Relaxed structures from a DFT study of the reaction O-Zr(NEtMe)3* + N2H4 → O-Zr(NEtMe)2(NHNH2)* + HNEtMe (co-reactant's ligand exchange; following O-H* + Zr(NEtMe)4 → O-Zr(NEtMe)3* + HNEtMe; the grafted Zr is bonded to one O and one OH of the surface) on α-cristobalite SiO2(101) with 4.9 single silanols per nm²

They can include metastable forms, forms that only their symmetry keeps from distorting, and reference structures, such as a clean host or a free molecule. Many lattices were held, and may come from another functional. Learned potentials proposed many of the starting structures, and made any amorphous part.

A slab (9 C, 43 H, 5 N, 64 O, 32 Si and 1 Zr atoms), relaxed in r2SCAN+rVV10 with the first 40 atoms held:
154
Lattice="12.8567 0 0 -2.0524 12.6918 0 0 0 27.5" pbc="T T F"
H 7.08 2.814 6
H 3.353 5.987 6
H -0.375 9.16 6
H 8.755 12.333 6
H 1.73 0.184 6.474
H 10.859 3.357 6.474
H 7.132 6.53 6.474
H 3.405 9.703 6.474
O 5.86 1.102 7.332
O 2.133 4.275 7.332
O 11.262 7.448 7.332
O 7.535 10.621 7.332
Si 6.589 2.542 7.355
Si 2.862 5.715 7.355
Si -0.866 8.888 7.355
Si 8.264 12.061 7.355
Si 2.254 0.295 7.843
O 9.267 0.518 7.773
Si 11.383 3.467 7.843
O 5.539 3.691 7.773
Si 7.656 6.64 7.843
O 1.812 6.864 7.773
Si 3.929 9.813 7.843
O 10.941 10.037 7.773
O 0 2.816 7.898
O 9.129 5.989 7.898
O 5.402 9.162 7.898
O 1.675 12.335 7.898
Si 5.232 0.017 8.345
O 2.383 1.84 8.29
Si 1.505 3.19 8.345
O 11.512 5.013 8.29
Si 10.634 6.363 8.345
O 7.785 8.186 8.29
Si 6.907 9.536 8.345
O 4.058 11.358 8.29
O 7.806 2.577 8.414
O 4.078 5.75 8.414
O 0.351 8.923 8.414
O 9.481 12.096 8.414
Si 1.648 8.063 8.839
Si 9.108 1.722 8.851
O 10.409 2.677 8.866
Si 5.378 4.896 8.855
O 6.682 5.848 8.865
O 2.951 9.018 8.868
Si 10.789 11.238 8.862
O -0.776 12.205 8.862
O 5.2 0.662 9.825
O 1.537 3.85 9.812
O 10.624 7.014 9.824
O 6.92 10.132 9.842
O 1.413 7.414 10.295
O 8.929 1.155 10.355
O 5.187 4.35 10.366
O 10.686 10.672 10.377
O 0.049 2.188 11.197
Si 0.818 3.612 11.226
O 9.114 5.406 11.248
Si 4.546 0.466 11.285
Si 9.933 6.805 11.264
Si 6.244 9.968 11.298
O 1.709 11.749 11.35
O 5.403 8.588 11.373
O -0.235 4.799 11.518
O 5.262 11.238 11.522
O 3.551 1.698 11.625
O 8.951 8.038 11.614
Si 1.89 7.65 11.816
Si 9.394 1.408 11.887
Si 5.638 4.598 11.905
Si -1.732 10.92 11.927
O 3.351 7.015 12.068
O 2.029 9.222 12.116
O 10.86 0.803 12.174
O 9.491 2.982 12.234
O 7.091 3.951 12.181
O 5.763 6.159 12.292
O -0.28 10.334 12.319
O -1.652 12.5 12.263
O 5.751 0.52 12.364
Si 12.414 1.173 12.366
O 1.95 3.654 12.382
Si 8.637 4.346 12.386
O 11.092 6.778 12.394
Si 4.853 7.495 12.446
O 7.414 10.007 12.418
Si 1.314 10.634 12.475
Si 3.298 2.839 12.748
Si -0.447 5.895 12.693
Si 5.014 12.335 12.683
O 8.339 0.634 12.843
O 0.823 6.889 12.773
Si 8.758 9.166 12.771
O 10.011 10.183 12.838
O 4.563 3.836 12.851
O -0.195 1.895 13.815
O 8.86 5.006 13.86
O 4.992 8.092 13.938
O 1.85 11.095 13.912
H 0.717 1.853 14.143
O -0.753 5.123 14.098
O 4.752 11.57 14.093
O 2.929 2.187 14.197
H -0.466 4.201 14.16
H 9.781 5.076 14.151
O 8.608 8.483 14.237
H 8.353 7.554 14.259
H 1.65 8.468 14.468
H 4.227 8.327 14.551
H 3.627 1.756 14.702
H 5.581 11.578 14.724
H 5.55 1.001 14.928
H 2.44 6.96 14.885
H -0.823 10.717 15.071
C 2.039 7.895 15.312
H 5.762 9.451 15.564
Zr 2.99 10.777 15.581
H 0.205 6.852 15.711
H -1.699 12.121 15.71
H 0.727 12.555 15.691
N 3.151 8.666 15.894
C 5.608 1.092 16.021
C -0.994 11.321 15.966
N 6.304 11.315 16.029
H 6.403 1.832 16.211
C 0.861 7.563 16.22
N 5.497 10.154 16.257
H 7.281 11.179 16.267
H 4.668 1.551 16.393
H 0.289 8.462 16.447
H 4.764 7.412 16.522
C 0.328 11.897 16.473
H 5.838 12.071 16.546
N 3.803 12.489 16.624
H -1.468 10.684 16.718
N 1.315 10.874 16.791
C 3.855 7.893 16.915
H 1.172 7.101 17.161
H 5.669 9.761 17.178
H 3.225 7.092 17.314
H 0.145 12.539 17.353
H 4.138 8.507 17.778
C 1.088 10.264 18.079
C 3.62 12.513 18.063
H 0.096 9.79 18.158
H 4.665 0.198 18.326
H 1.827 9.479 18.268
H 3.653 11.478 18.438
H 6.691 1.692 18.518
H 7.728 0.267 18.642
C 6.714 0.643 18.821
H 1.157 10.998 18.9
H 6.529 0.605 19.898

A slab (9 C, 43 H, 5 N, 64 O, 32 Si and 1 Zr atoms), relaxed in r2SCAN+rVV10 with the first 40 atoms held:
154
Lattice="12.8567 0 0 -2.0524 12.6918 0 0 0 27.5" pbc="T T F"
H 7.08 2.814 6
H 3.353 5.987 6
H -0.375 9.16 6
H 8.755 12.333 6
H 1.73 0.184 6.474
H 10.859 3.357 6.474
H 7.132 6.53 6.474
H 3.405 9.703 6.474
O 5.86 1.102 7.332
O 2.133 4.275 7.332
O 11.262 7.448 7.332
O 7.535 10.621 7.332
Si 6.589 2.542 7.355
Si 2.862 5.715 7.355
Si -0.866 8.888 7.355
Si 8.264 12.061 7.355
Si 2.254 0.295 7.843
O 9.267 0.518 7.773
Si 11.383 3.467 7.843
O 5.539 3.691 7.773
Si 7.656 6.64 7.843
O 1.812 6.864 7.773
Si 3.929 9.813 7.843
O 10.941 10.037 7.773
O 0 2.816 7.898
O 9.129 5.989 7.898
O 5.402 9.162 7.898
O 1.675 12.335 7.898
Si 5.232 0.017 8.345
O 2.383 1.84 8.29
Si 1.505 3.19 8.345
O 11.512 5.013 8.29
Si 10.634 6.363 8.345
O 7.785 8.186 8.29
Si 6.907 9.536 8.345
O 4.058 11.358 8.29
O 7.806 2.577 8.414
O 4.078 5.75 8.414
O 0.351 8.923 8.414
O 9.481 12.096 8.414
Si 1.647 8.065 8.836
Si 9.107 1.722 8.852
O 10.409 2.676 8.865
Si 5.378 4.897 8.858
O 6.684 5.846 8.862
O 2.95 9.02 8.867
Si 10.789 11.237 8.863
O -0.776 12.205 8.862
O 5.194 0.65 9.829
O 1.539 3.843 9.817
O 10.624 7.02 9.823
O 6.933 10.124 9.841
O 1.385 7.43 10.289
O 8.931 1.157 10.357
O 5.194 4.355 10.37
O 10.693 10.67 10.381
O 0.082 2.145 11.188
Si 0.835 3.577 11.233
O 9.156 5.385 11.249
Si 4.562 0.443 11.297
Si 9.959 6.792 11.273
Si 6.254 9.953 11.296
O 5.436 8.577 11.406
O 1.759 11.707 11.383
O -0.24 4.739 11.548
O 5.286 11.242 11.496
O 3.552 1.657 11.648
O 8.965 8.007 11.655
Si 1.938 7.607 11.792
Si 9.408 1.396 11.887
Si 5.656 4.611 11.907
O 3.399 6.968 11.941
Si -1.712 10.898 11.93
O 10.876 0.785 12.157
O 9.506 2.966 12.249
O 7.11 3.947 12.165
O 2.051 9.169 12.172
O 5.787 6.157 12.321
O -0.259 10.308 12.314
O -1.636 12.473 12.287
O 5.777 0.521 12.364
Si 12.429 1.147 12.363
O 1.966 3.616 12.39
Si 8.654 4.335 12.384
O 11.138 6.771 12.385
O 7.444 10.032 12.403
Si 4.85 7.496 12.504
Si 1.337 10.585 12.489
Si -0.413 5.872 12.693
O 0.886 6.822 12.749
Si 5.035 12.322 12.667
O 8.363 0.613 12.848
Si 3.327 2.822 12.756
O 4.592 3.814 12.844
Si 8.764 9.167 12.773
O 10.042 10.152 12.85
O -0.195 1.881 13.81
O 8.877 5.002 13.856
O 4.783 8.059 13.971
O 1.834 11.041 13.954
H 0.714 1.843 14.144
O -0.715 5.149 14.129
H 9.799 5.082 14.141
O 4.735 11.532 14.055
O 2.991 2.187 14.225
H -0.454 4.22 14.197
H 8.276 7.605 14.283
O 8.562 8.526 14.263
H 1.01 8.53 14.633
H 5.588 11.258 14.599
H 3.728 1.853 14.747
H 5.754 1.045 14.786
H 3.329 8.166 14.978
H 1.483 6.892 15.06
H 5.139 8.998 15.138
H -0.747 11.029 15.333
C 1.369 7.907 15.455
H 7.153 9.947 15.475
Zr 3.031 10.803 15.567
N 6.337 10.528 15.676
C 6.047 1.097 15.839
H 7.077 1.487 15.847
N 2.736 8.386 15.813
H 1.082 12.62 15.806
N 5.178 9.714 15.947
H -1.382 12.542 16.004
H -0.53 7.329 16.203
C -0.776 11.658 16.227
H 5.417 1.864 16.332
H 6.505 11.15 16.46
N 3.843 12.502 16.485
C 0.335 7.893 16.56
C 0.64 12.052 16.639
H 4.379 7.395 16.699
H 2.862 6.532 16.844
H 0.011 8.898 16.815
H 5.311 9.198 16.814
C 3.311 7.531 16.873
N 1.493 10.912 16.95
H -1.281 11.1 17.021
H 2.663 0.059 17.494
H 0.696 7.394 17.465
H 3.148 7.947 17.87
C 3.896 12.591 17.929
H 7.427 1.485 18.157
H 6.064 12.552 18.16
H 5.116 0.517 18.316
C 1.307 10.443 18.299
H 3.743 11.587 18.349
C 7.257 0.458 18.485
H 1.95 9.581 18.505
H 0.275 10.117 18.503
H 1.546 11.222 19.044
H 7.241 0.456 19.579

A slab (9 C, 43 H, 5 N, 64 O, 32 Si and 1 Zr atoms), relaxed in r2SCAN+rVV10 with the first 40 atoms held:
154
Lattice="12.8567 0 0 -2.0524 12.6918 0 0 0 27.5" pbc="T T F"
H 7.08 2.814 6
H 3.353 5.987 6
H -0.375 9.16 6
H 8.755 12.333 6
H 1.73 0.184 6.474
H 10.859 3.357 6.474
H 7.132 6.53 6.474
H 3.405 9.703 6.474
O 5.86 1.102 7.332
O 2.133 4.275 7.332
O 11.262 7.448 7.332
O 7.535 10.621 7.332
Si 6.589 2.542 7.355
Si 2.862 5.715 7.355
Si -0.866 8.888 7.355
Si 8.264 12.061 7.355
Si 2.254 0.295 7.843
O 9.267 0.518 7.773
Si 11.383 3.467 7.843
O 5.539 3.691 7.773
Si 7.656 6.64 7.843
O 1.812 6.864 7.773
Si 3.929 9.813 7.843
O 10.941 10.037 7.773
O 0 2.816 7.898
O 9.129 5.989 7.898
O 5.402 9.162 7.898
O 1.675 12.335 7.898
Si 5.232 0.017 8.345
O 2.383 1.84 8.29
Si 1.505 3.19 8.345
O 11.512 5.013 8.29
Si 10.634 6.363 8.345
O 7.785 8.186 8.29
Si 6.907 9.536 8.345
O 4.058 11.358 8.29
O 7.806 2.577 8.414
O 4.078 5.75 8.414
O 0.351 8.923 8.414
O 9.481 12.096 8.414
Si 1.648 8.067 8.84
Si 9.106 1.72 8.854
O 10.41 2.674 8.866
Si 5.378 4.895 8.862
O 6.686 5.842 8.863
O 2.952 9.019 8.869
Si 10.783 11.238 8.857
O -0.773 12.196 8.866
O 5.215 0.685 9.81
O 1.555 3.823 9.827
O 10.646 7 9.831
O 6.951 10.131 9.84
O 1.389 7.472 10.314
O 8.924 1.152 10.359
O 5.185 4.352 10.372
O 10.617 10.671 10.365
O 0.115 2.108 11.199
O 1.804 11.638 11.231
Si 4.586 0.393 11.261
Si 0.881 3.533 11.255
O 9.245 5.318 11.274
Si 10.018 6.742 11.292
O 5.539 8.472 11.347
Si 6.306 9.881 11.3
O -0.178 4.705 11.59
O 5.291 11.117 11.564
O 3.553 1.56 11.68
O 9.003 7.935 11.682
Si 1.97 7.617 11.811
Si 9.412 1.344 11.893
Si 5.663 4.557 11.912
O 3.437 6.999 11.929
Si -1.738 10.864 11.896
O 10.891 0.743 12.129
O 7.136 3.913 12.115
O -0.265 10.258 12.138
O 5.802 0.431 12.319
O 9.505 2.902 12.307
O 2.054 9.174 12.268
O -1.635 12.425 12.302
Si 12.439 1.109 12.364
O 2.014 3.55 12.411
Si 8.673 4.287 12.393
O 5.776 6.087 12.382
O 11.214 6.748 12.388
O 7.493 9.966 12.405
Si 1.296 10.609 12.385
Si 4.906 7.474 12.498
Si -0.346 5.843 12.726
Si 5.047 12.241 12.689
O 8.384 0.522 12.842
Si 3.357 2.728 12.791
O 4.633 3.709 12.841
O 0.962 6.793 12.791
Si 8.802 9.097 12.798
O 10.082 10.085 12.862
O -0.197 1.838 13.815
O 1.647 11.257 13.822
O 8.847 4.967 13.867
O 4.883 8.11 13.93
O 4.667 11.528 14.104
H 0.709 1.792 14.155
H -0.415 4.203 14.235
H 9.757 5.041 14.186
O -0.648 5.14 14.169
O 3.014 2.101 14.257
H 8.301 7.532 14.289
H 0.055 8.237 14.301
O 8.61 8.447 14.281
H 2.201 8.644 14.312
H 5.976 1.286 14.379
H 3.675 1.57 14.723
H 5.422 11.114 14.684
H 4.577 8.942 15.013
H 0.105 9.805 15.087
C 0.382 8.757 15.204
N 1.88 8.693 15.281
C 6.18 1.32 15.447
H 1.812 6.57 15.497
H 6.56 9.456 15.526
Zr 2.753 11.083 15.488
H 7.271 1.236 15.572
H 3.409 7.297 15.641
H 5.893 2.324 15.793
N 5.903 10.185 15.812
C 2.357 7.436 15.891
N 4.566 9.632 15.913
N 5.429 0.3 16.179
H 2.488 0.053 16.258
H 11.44 8.367 16.267
H -1.303 10.967 16.318
C -0.348 8.174 16.396
H -0.22 7.093 16.47
H 4.506 9.014 16.722
H 6.187 10.602 16.692
H 2.224 7.464 16.975
N 1.425 11.102 17.065
C 0.365 12.098 17.143
C -1.051 11.531 17.219
H -0.037 8.633 17.335
H -1.772 12.348 17.317
C 5.483 0.608 17.607
H 7.649 0.42 17.777
H 5.435 1.698 17.754
H 2.579 0.066 18.014
H 4.615 0.185 18.11
H -1.178 10.871 18.081
H 2.45 9.653 18.186
C 6.745 0.072 18.285
C 1.663 10.408 18.309
H 4.688 11.667 18.273
H 0.777 9.876 18.684
H 1.985 11.092 19.114
H 6.803 0.39 19.331

A slab (9 C, 43 H, 5 N, 64 O, 32 Si and 1 Zr atoms), relaxed in r2SCAN+rVV10 with the first 40 atoms held:
154
Lattice="12.8567 0 0 -2.0524 12.6918 0 0 0 27.5" pbc="T T F"
H 7.08 2.814 6
H 3.353 5.987 6
H -0.375 9.16 6
H 8.755 12.333 6
H 1.73 0.184 6.474
H 10.859 3.357 6.474
H 7.132 6.53 6.474
H 3.405 9.703 6.474
O 5.86 1.102 7.332
O 2.133 4.275 7.332
O 11.262 7.448 7.332
O 7.535 10.621 7.332
Si 6.589 2.542 7.355
Si 2.862 5.715 7.355
Si -0.866 8.888 7.355
Si 8.264 12.061 7.355
Si 2.254 0.295 7.843
O 9.267 0.518 7.773
Si 11.383 3.467 7.843
O 5.539 3.691 7.773
Si 7.656 6.64 7.843
O 1.812 6.864 7.773
Si 3.929 9.813 7.843
O 10.941 10.037 7.773
O 0 2.816 7.898
O 9.129 5.989 7.898
O 5.402 9.162 7.898
O 1.675 12.335 7.898
Si 5.232 0.017 8.345
O 2.383 1.84 8.29
Si 1.505 3.19 8.345
O 11.512 5.013 8.29
Si 10.634 6.363 8.345
O 7.785 8.186 8.29
Si 6.907 9.536 8.345
O 4.058 11.358 8.29
O 7.806 2.577 8.414
O 4.078 5.75 8.414
O 0.351 8.923 8.414
O 9.481 12.096 8.414
Si 1.653 8.066 8.844
Si 9.11 1.721 8.857
O 10.404 2.685 8.863
Si 5.375 4.886 8.857
O 6.676 5.849 8.863
O 2.953 9.023 8.865
Si 10.785 11.237 8.859
O -0.776 12.197 8.862
O 5.214 0.673 9.815
O 1.493 3.892 9.784
O 10.644 7.002 9.828
O 6.886 10.192 9.826
O 5.185 4.283 10.343
O 1.472 7.466 10.332
O 8.979 1.152 10.372
O 10.64 10.651 10.363
O 0.048 2.255 11.243
Si 0.817 3.685 11.224
O 9.077 5.424 11.239
Si 4.508 0.541 11.261
Si 9.927 6.804 11.253
O 5.402 8.589 11.271
Si 6.208 9.996 11.274
O 1.659 11.819 11.314
O 3.539 1.79 11.54
O -0.241 4.883 11.509
O 8.948 8.055 11.552
O 5.206 11.214 11.632
Si 9.415 1.429 11.913
Si 5.588 4.529 11.894
Si 1.892 7.746 11.866
Si 11.076 10.925 11.906
O 9.467 3.01 12.236
O 7.065 3.944 12.211
O 5.734 6.121 12.16
O 3.35 7.142 12.22
O 2.021 9.323 12.169
O -1.697 12.5 12.21
O 5.719 0.547 12.348
O 10.883 0.886 12.292
O 1.986 3.811 12.312
O -0.323 10.336 12.277
Si 12.465 1.224 12.425
Si 8.607 4.365 12.38
O 11.052 6.797 12.421
Si 4.916 7.488 12.359
O 7.383 10.014 12.392
Si 1.248 10.726 12.441
Si -0.444 5.956 12.701
Si 8.718 9.159 12.715
Si 4.976 12.381 12.732
O 8.332 0.647 12.843
Si 3.209 2.826 12.786
O 0.793 6.998 12.796
O 9.982 10.158 12.838
O 4.532 3.812 12.872
O 8.873 5.047 13.847
O 0.011 1.87 13.858
O 5.208 8.08 13.857
O 1.689 11.263 13.894
H 0.999 1.919 14.03
O 2.766 2.086 14.099
H 9.798 5.018 14.135
O -0.714 5.191 14.118
H 6.146 8.208 14.073
O 8.369 8.4 14.125
H -0.317 4.314 14.223
H 8.701 7.498 14.222
O 4.646 11.746 14.207
H 6.114 1.844 14.275
H 1.326 8.79 14.67
H 3.687 9.164 14.707
H 2.355 7.381 14.927
H 3.935 1.529 14.975
H 5.39 11.731 14.978
C 5.902 1.998 15.331
H -0.627 10.125 15.287
C 1.995 8.311 15.386
H 5.776 3.077 15.483
H 0.026 12.515 15.476
N 3.157 9.222 15.582
Zr 2.724 11.618 15.589
N 4.674 1.272 15.709
H 10.845 11.143 15.681
H 6.754 1.653 15.922
C -1.06 10.762 16.063
H 0.355 7.406 16.404
N 5.812 11.704 16.387
C -0.125 11.919 16.386
H 4.197 7.59 16.461
H 5.053 9.139 16.486
C 4.077 8.67 16.594
H 3.921 2.937 16.732
C 1.24 7.994 16.659
H 6.336 10.886 16.695
H 6.321 12.534 16.688
C 4.088 1.87 16.935
H -1.27 10.144 16.941
N 1.185 11.51 16.921
N 4.462 11.706 16.857
H 3.104 1.422 17.078
H -0.605 12.598 17.11
H 0.911 8.908 17.154
H 1.836 7.405 17.359
H 3.702 8.874 17.598
H 4.446 11.708 17.874
H 5.925 2.133 18.071
C 4.924 1.711 18.19
C 1.152 11.23 18.338
H 5.03 0.662 18.471
H 0.416 10.453 18.596
H 2.129 10.874 18.685
H 0.89 12.128 18.921
H 4.439 2.234 19.018

A slab (9 C, 43 H, 5 N, 64 O, 32 Si and 1 Zr atoms), relaxed in r2SCAN+rVV10 with the first 40 atoms held:
154
Lattice="12.8567 0 0 -2.0524 12.6918 0 0 0 27.5" pbc="T T F"
H 7.08 2.814 6
H 3.353 5.987 6
H -0.375 9.16 6
H 8.755 12.333 6
H 1.73 0.184 6.474
H 10.859 3.357 6.474
H 7.132 6.53 6.474
H 3.405 9.703 6.474
O 5.86 1.102 7.332
O 2.133 4.275 7.332
O 11.262 7.448 7.332
O 7.535 10.621 7.332
Si 6.589 2.542 7.355
Si 2.862 5.715 7.355
Si -0.866 8.888 7.355
Si 8.264 12.061 7.355
Si 2.254 0.295 7.843
O 9.267 0.518 7.773
Si 11.383 3.467 7.843
O 5.539 3.691 7.773
Si 7.656 6.64 7.843
O 1.812 6.864 7.773
Si 3.929 9.813 7.843
O 10.941 10.037 7.773
O 0 2.816 7.898
O 9.129 5.989 7.898
O 5.402 9.162 7.898
O 1.675 12.335 7.898
Si 5.232 0.017 8.345
O 2.383 1.84 8.29
Si 1.505 3.19 8.345
O 11.512 5.013 8.29
Si 10.634 6.363 8.345
O 7.785 8.186 8.29
Si 6.907 9.536 8.345
O 4.058 11.358 8.29
O 7.806 2.577 8.414
O 4.078 5.75 8.414
O 0.351 8.923 8.414
O 9.481 12.096 8.414
Si 5.378 4.891 8.849
Si 1.647 8.063 8.847
Si 10.785 11.24 8.85
Si 9.107 1.719 8.858
O 10.407 2.677 8.864
O 6.678 5.852 8.865
O 2.956 9.013 8.867
O -0.775 12.2 8.865
O 5.224 0.702 9.8
O 1.533 3.827 9.826
O 10.663 7.005 9.825
O 6.897 10.155 9.845
O 5.195 4.303 10.34
O 1.42 7.449 10.322
O 10.618 10.656 10.346
O 8.944 1.148 10.365
O 0.065 2.173 11.247
O 9.207 5.329 11.226
O 1.78 11.696 11.206
Si 4.573 0.445 11.253
Si 0.871 3.581 11.271
Si 9.999 6.741 11.264
Si 6.266 9.959 11.318
O 5.474 8.545 11.358
O 3.546 1.633 11.633
O -0.148 4.796 11.593
O 8.973 7.944 11.609
O 5.271 11.162 11.699
Si 1.925 7.671 11.841
Si 9.415 1.357 11.905
Si 5.668 4.514 11.872
Si -1.719 10.873 11.868
O 3.385 6.998 12.044
O 7.142 3.905 12.126
O -0.254 10.258 12.114
O 10.886 0.744 12.181
O 5.793 6.084 12.241
O 2.1 9.232 12.176
O -1.632 12.44 12.245
O 5.784 0.515 12.317
O 9.531 2.927 12.279
Si 12.442 1.12 12.389
O 2.011 3.595 12.412
Si 8.684 4.296 12.369
O 11.149 6.76 12.4
Si 4.906 7.424 12.365
O 7.47 9.955 12.414
Si 1.31 10.642 12.362
Si -0.376 5.907 12.748
Si 8.809 9.094 12.731
Si 3.344 2.749 12.806
O 4.616 3.762 12.831
O 0.884 6.921 12.836
O 10.067 10.096 12.81
Si 4.993 12.322 12.816
O 8.374 0.581 12.868
O 8.884 5.01 13.827
O 1.662 11.262 13.78
O -0.166 1.778 13.862
O 5.065 8.049 13.873
H 0.745 1.739 14.193
H 6.175 1.859 14.192
O 3.055 2.109 14.246
H 9.79 4.989 14.17
O -0.704 5.184 14.172
O 8.581 8.426 14.207
H -0.324 4.309 14.318
H 8.61 7.461 14.252
O 4.638 11.734 14.259
H 4.551 7.618 14.563
H 6.616 9.423 14.657
H 7.596 11.714 14.733
H 5.607 10.836 14.849
H 3.793 1.728 14.868
H 2.75 8.784 14.854
H -0.067 12.668 14.985
H -0.99 10.341 15.054
H 10.616 11.591 15.176
C 6.114 1.967 15.274
N 6.424 10.215 15.281
Zr 2.689 11.755 15.448
H 5.958 3.037 15.471
H 8.393 10.476 15.457
N 7.563 11.062 15.516
H 7.088 1.689 15.704
C -1.385 11.139 15.69
N 5.015 1.167 15.826
H 2.285 7.446 15.922
C 2.41 8.531 15.866
C -0.316 12.2 15.943
H 1.425 8.989 15.999
H 6.087 9.859 16.173
N 0.911 11.692 16.542
H 1.31 0.306 16.58
H 11.108 10.692 16.62
H 4.162 3.627 16.737
N 3.64 10.452 16.764
H 4.336 8.463 16.867
C 3.385 9.041 16.919
H 2.812 2.509 16.951
C 4.753 1.588 17.216
C 3.804 2.777 17.324
H 4.642 12.077 17.648
H 5.711 1.835 17.701
H 4.325 0.752 17.78
C 4.445 11.012 17.824
H 2.982 8.825 17.925
H 5.435 10.523 17.924
C 0.705 11.262 17.906
H 0.024 10.4 17.989
H 3.708 3.099 18.365
H 1.655 10.97 18.361
H 0.27 12.067 18.525
H 3.966 10.92 18.814

A slab (9 C, 43 H, 5 N, 64 O, 32 Si and 1 Zr atoms), relaxed in r2SCAN+rVV10 with the first 40 atoms held:
154
Lattice="12.8567 0 0 -2.0524 12.6918 0 0 0 27.5" pbc="T T F"
H 7.08 2.814 6
H 3.353 5.987 6
H -0.375 9.16 6
H 8.755 12.333 6
H 1.73 0.184 6.474
H 10.859 3.357 6.474
H 7.132 6.53 6.474
H 3.405 9.703 6.474
O 5.86 1.102 7.332
O 2.133 4.275 7.332
O 11.262 7.448 7.332
O 7.535 10.621 7.332
Si 6.589 2.542 7.355
Si 2.862 5.715 7.355
Si -0.866 8.888 7.355
Si 8.264 12.061 7.355
Si 2.254 0.295 7.843
O 9.267 0.518 7.773
Si 11.383 3.467 7.843
O 5.539 3.691 7.773
Si 7.656 6.64 7.843
O 1.812 6.864 7.773
Si 3.929 9.813 7.843
O 10.941 10.037 7.773
O 0 2.816 7.898
O 9.129 5.989 7.898
O 5.402 9.162 7.898
O 1.675 12.335 7.898
Si 5.232 0.017 8.345
O 2.383 1.84 8.29
Si 1.505 3.19 8.345
O 11.512 5.013 8.29
Si 10.634 6.363 8.345
O 7.785 8.186 8.29
Si 6.907 9.536 8.345
O 4.058 11.358 8.29
O 7.806 2.577 8.414
O 4.078 5.75 8.414
O 0.351 8.923 8.414
O 9.481 12.096 8.414
Si 9.108 1.721 8.849
Si 5.379 4.891 8.85
O 10.407 2.679 8.866
O 6.679 5.851 8.864
Si 1.652 8.063 8.852
O 2.953 9.021 8.865
Si 10.784 11.238 8.852
O -0.777 12.2 8.864
O 5.218 0.694 9.807
O 1.512 3.825 9.827
O 10.658 7.008 9.823
O 6.889 10.185 9.83
O 5.204 4.289 10.337
O 1.469 7.448 10.334
O 10.611 10.652 10.349
O 8.944 1.14 10.351
Si 4.521 0.472 11.246
O 9.171 5.369 11.238
O 1.693 11.745 11.214
O 0.034 2.207 11.284
Si 0.844 3.614 11.276
Si 9.974 6.775 11.258
O 5.444 8.569 11.301
Si 6.234 9.978 11.29
O 3.531 1.694 11.605
O -0.166 4.841 11.586
O 8.955 7.989 11.577
O 5.239 11.193 11.668
Si 9.408 1.386 11.882
Si 5.664 4.539 11.869
Si 1.941 7.713 11.863
Si -1.754 10.876 11.88
O 2.076 9.287 12.149
O 10.859 0.756 12.205
O 9.531 2.955 12.233
O 7.131 3.919 12.159
O 5.804 6.116 12.176
O 3.4 7.082 12.153
O -0.294 10.268 12.16
O -1.666 12.448 12.235
O 5.715 0.506 12.34
Si 12.419 1.131 12.406
O 1.986 3.642 12.414
Si 8.676 4.318 12.375
O 11.12 6.802 12.4
Si 4.946 7.467 12.391
O 7.435 10.002 12.386
Si 1.269 10.675 12.376
Si -0.393 5.96 12.737
Si 8.751 9.116 12.716
O 8.33 0.642 12.838
Si 3.324 2.795 12.795
O 4.596 3.806 12.829
O 0.867 6.969 12.827
O 10.024 10.104 12.82
Si 4.974 12.366 12.755
O 8.92 4.982 13.846
O 1.648 11.295 13.789
O -0.192 1.748 13.896
O 5.176 8.041 13.893
H 0.731 1.756 14.2
H 6.156 1.88 14.235
O 3.024 2.125 14.219
H 9.839 4.961 14.155
O -0.739 5.247 14.163
H 6.097 8.135 14.172
O 8.394 8.426 14.155
H 8.787 7.566 14.343
O 4.663 11.807 14.253
H -0.249 4.449 14.391
H 7.567 11.124 14.445
H 2.895 8.915 14.827
H 5.539 11.54 14.764
H 3.757 1.77 14.871
H -0.184 12.667 14.986
H -1.045 10.312 15.13
H 9.067 0.678 15.21
H 10.526 11.524 15.173
C 6.038 2.045 15.305
N 7.02 11.392 15.264
H 5.846 3.119 15.435
Zr 2.563 11.828 15.515
H 10.496 0.071 15.709
C -1.473 11.125 15.726
N 4.937 1.243 15.847
H 6.994 1.818 15.804
C 2.577 8.639 15.838
N 7.435 12.66 15.805
H 2.543 7.548 15.873
H 1.562 9.017 16.006
H 7.165 10.685 15.978
C -0.435 12.221 15.955
H 1.166 0.336 16.563
N 0.796 11.76 16.581
H 3.982 3.692 16.69
H 4.544 8.753 16.714
H 11.013 10.705 16.665
N 3.613 10.636 16.803
H 2.671 2.528 16.912
C 3.543 9.193 16.873
C 4.639 1.686 17.225
C 3.647 2.842 17.292
H 5.582 1.977 17.715
H 5.51 10.837 17.731
H 4.542 12.312 17.676
H 4.237 0.848 17.804
C 4.48 11.224 17.798
H 3.227 8.88 17.885
C 0.598 11.333 17.949
H -0.064 10.458 18.032
H 3.524 3.184 18.323
H 1.555 11.061 18.401
H 0.148 12.135 18.56
H 4.127 11.024 18.824
